Calculated properties

With r²SCAN, we obtain for a free-standing 0.71 nm thick (0001) film of WC [P-6m2] (5 atomic layers, both faces W-terminated, with 6.8 O atoms/nm² adsorbed in an ordered layer on the top face) a height of O above the film's highest atom of 1.20 Å and a shortest distance from adsorbed O to W of 2.04 Å.